Calculated properties

process ClNO₂(g) + e⁻ → ClNO(g) + O⁺(g) + 2e⁻ by r2SCAN-D4//ωB97X-D3(BJ) (remark: not checked against measurements) → thermochemical threshold energy at 0 K 16.98 eV
the gas-phase ion-pair formation e⁻ + GaMe(OH)2 → GaMe(OH)⁺ + OH⁻ + e⁻ by B2GP-PLYP-D3(BJ)//ωB97X-D3(BJ) (remark: not checked against measurements) → thermochemical threshold energy at 0 K 9.43 eV
gas-phase reaction e + FeH(CO)₂ → CO⁺ + FeH(CO) + 2e by CCSD(T)//ωB97X-D3(BJ) (remark: not checked against measurements; a ground state's spin is unsure) → thermochemical threshold energy at 0 K 14.64 eV
gas-phase dissociative electron attachment e⁻ + Zn(OH)(acac) → Zn(acac) + OH⁻, acac: acetylacetonato by ωB97M-V//ωB97X-D3(BJ) (remark: not checked against measurements) → thermochemical threshold energy at 0 K 2.50 eV